| compound | case | functional | remark | result |
|---|---|---|---|---|
| α-cristobalite SiO₂(101) at a hydroxyl coverage of 4.9 nm⁻² (one OH per silanol Si) | reaction O-InMe2* + glycol → O-InMe(OCH2CH2OH)* + CH4 (co-reactant's ligand exchange; following O-H* + InMe3 → O-InMe2* + CH4; the grafted In is bonded to one O and one OH of the surface), periodic cell with a 1.63 nm² cross section | r2SCAN+rVV10 | - | energy of the slab's highest occupied state with respect to vacuum prior to reaction -6.59 eV; E_LUMO − E_vac of the slab before reaction -1.40 eV; surface-normal dipole of the simulation cell at the TS minus that of the surface before reaction (positive outwards) 0.45 e Å |
| AlN | iridium replacing aluminum, net magnetization 2 μB (q = 0), 3 μB (q = -1) | r2SCAN + one-dimensional multiphonon theory with HSE06 coupling | depends on where the coupling is taken; such values missed their lab check badly, and real capture can be far faster | σn(T = 300 K) for direct multiphonon capture of an electron at a defect of charge 0 3.1e-18 cm² |
| aqueous cleavage of the Si-O bond of the silicon oxynitride cluster model Si(NH₂)₂(OH)-OSiH₃ by two HF | 3 more waters included explicitly, 1 mol dm⁻³ etchant with its components already associated, proceeds associatively | LC-ωPBE-D3(BJ)/SMD//B3LYP-D4 | this method missed its lab check; the change with temperature is unreliable; probably overstates the barrier, as another protonated group would leave first | log10 of the Eyring rate constant per bond (s⁻¹) at 80 °C and 1 M preassociated etchant 0.4 |
| O vacancy near the interface of SiO₂ on polar Al₀.₂₅Ga₀.₇₅N surfaces | 5.9 Å into the amorphous SiO2 from interface 1, the metal face, (0001), of Al0.25Ga0.75N against SiO2, total charge +1, reaction: among the atoms of Si-H-Si, a step that breaks O-Si and Si-H and forms Ga-O and O-H | r2SCAN + harmonic transition-state theory | one path at one site in one model; a more direct path may be much lower; may include a change elsewhere in the stack; only H's modes are counted; no tunnelling; not checked against measurements | forward H/D kinetic isotope effect at 125 °C 2.6; forward H/D kinetic isotope effect at 400 °C 1.9; reverse H/D kinetic isotope effect at 125 °C 4.2; reverse H/D kinetic isotope effect at 400 °C 2.4 |